crystal	symmetry	theory	E_form [eV/atom]
GaAl2MoTe6	P-42m	r²SCAN+rVV10	-0.29
Sc7HfO4N4	Cmmm	r2SCAN meta-GGA	-2.72